crystal & symmetry & functional & result & expt. \\
\hline
NiAl3Ge3 & R3m & r2SCAN & density 4.54 g/cm³; energy above competing phases 86 meV/atom; cohesive energy 4.02 eV/atom; states at Fermi level 0.18 per eV per atom & - \\
trigonal NaIn$_4$As$_3$ & P$\bar{3}$m1 & r²SCAN+rVV10 & density 5.30 g/cm³; energy above competing phases 67 meV/atom; cohesive energy 2.90 eV/atom; states at Fermi level 0.12 per eV per atom & - \\
triclinic Zn$_3$TeSe$_2$O$_4$ & P1 & r²SCAN+rVV10 & density 5.29 g/cm³; energy above competing phases 57 meV/atom; cohesive energy 3.56 eV/atom & - \\
cubic TiV$_2$Si & F$\bar{4}$3m & r2SCAN & density 5.31 g/cm³; cohesive energy 5.11 eV/atom; states at Fermi level 0.072 per eV per atom & - \\
cubic Mn$_5$S$_8$ & F$\bar{4}$3m & r²SCAN+rVV10 & density 3.66 g/cm³; energy above competing phases 28 meV/atom; cohesive energy 4.09 eV/atom; states at Fermi level 0.29 per eV per atom & - \\
orthorhombic NiZrSnO$_6$ & Pca2$_1$ & r²SCAN+U+rVV10 & density 6.33 g/cm³; energy above competing phases 143 meV/atom & - \\
monoclinic Zr$_2$P$_4$O$_{11}$F$_6$ & C2/m & r²SCAN+rVV10 & density 3.18 g/cm³; energy above competing phases 2 meV/atom; cohesive energy 5.74 eV/atom & - \\
Al2SnAs2 & R3m & r²SCAN+rVV10 & density 4.41 g/cm³; energy above competing phases 74 meV/atom; cohesive energy 3.83 eV/atom; states at Fermi level 0.10 per eV per atom & - \\
orthorhombic SrYGaTe$_4$ & Pnma & r2SCAN & density 4.92 g/cm³; energy above competing phases 65 meV/atom; cohesive energy 3.83 eV/atom & - \\
high-temperature tetragonal La$_2$NiO$_4$ & - & r2SCAN & density 7.09 g/cm³; energy above competing phases -1 meV/atom; cohesive energy 6.38 eV/atom & La2NiO4 (Fmmm): density = 7.02 g/cm³ (powder, 298 K, from literature cell parameters, X-ray density) \\
monoclinic Ti$_4$RuGe & Pm & r2SCAN & density 6.25 g/cm³; energy above competing phases 182 meV/atom; cohesive energy 5.26 eV/atom; states at Fermi level 0.92 per eV per atom & - \\
trigonal FeSc$_2$TaS$_6$ & P3m1 & r²SCAN+rVV10 & density 4.26 g/cm³; energy above competing phases 81 meV/atom; cohesive energy 5.53 eV/atom; states at Fermi level 0.38 per eV per atom & - \\
hexagonal WReC$_2$ & P$\bar{6}$m2 & r2SCAN & density 16.07 g/cm³; energy above competing phases 118 meV/atom; cohesive energy 7.69 eV/atom; states at Fermi level 0.31 per eV per atom & - \\
monoclinic CoScVS$_4$ & Cm & r²SCAN+rVV10 & density 3.85 g/cm³; energy above competing phases 108 meV/atom; cohesive energy 5.06 eV/atom & - \\
monoclinic MgInSiN$_3$ & P2$_1$ & r2SCAN & density 4.77 g/cm³; energy above competing phases 74 meV/atom; cohesive energy 4.73 eV/atom & - \\
monoclinic Ca$_4$Cu$_2$ZnSn$_5$ & Pm & r2SCAN & density 5.45 g/cm³; energy above competing phases 57 meV/atom; cohesive energy 3.31 eV/atom; states at Fermi level 0.35 per eV per atom & - \\